(110)-oriented CsYHgSe₃ surface [No. 63], 4.1 Å thick by DFT-PBEsol -> γ_surf 0.47 J m-2
(110)-oriented BeNi surface [No. 221], 5.5 Å thick by DFT-r2SCAN -> average nearest-neighbor distance 2.215 Å, extent of the slab's atomic coordinates along the surface normal 3.670 Å, shortest interatomic distance 2.187 Å
ordered AlAs₀.₅P₀.₂₅Sb₀.₂₅ [No. 6] by DFT-PBE (remark: doubtful) -> electron band mass 0.16 m_0
ordered CoGe₀.₅Si₀.₅ [No. 4] by DFT-PBEsol -> shortest interatomic distance 2.304 Å
face-centered cubic platinum, neutral interstitial H (Hᵢ), 27-atom supercell by DFT-r2SCAN (remark: doubtful) -> density of states within about 0.4 eV of the Fermi energy 1.376 states/eV per atom
ordered WGe₀.₇₅Si₁.₂₅ [No. 8], Zr atom occupying a W lattice site (Zr_W) (site 2 of 4), 1 out of 12 by DFT-PBEsol -> energy of substitution -0.68 eV
In2GaAl4PAs6 [Cm] by DFT-PBE -> cell volume per atom 24.7 Å3/atom
(112̄0)-oriented NiCo₂SiGe surface [No. 187], 7.6 Å thick by DFT-PBEsol -> work function 4.87 eV
(100)-oriented orthorhombic calcium zirconium trioxide surface, 11.6 Å thick by DFT-PBE -> E_vac − E_VBM 6.12 eV
VSiC2 [P3m1], neutral V vacancy (site 1 of 2), 32-atom cell by DFT-PBEsol -> mean radial displacement of the defect's first coordination shell (positive outward) 0.083 Å, max. displacement of host atoms 0.137 Å
(100)-oriented ordered Hf₀.₅Zr₀.₅Si surface [No. 31], 7.5 Å thick by DFT-PBEsol -> work function 3.63 eV
ordered Hg₀.₅Cd₀.₅Se₀.₅Te₀.₂₅S₀.₂₅ [No. 35] by DFT-PBE -> alloy formation enthalpy from the Pmm2 parent compounds HgCdSeTe and HgCdSeS 7.737 meV atom⁻¹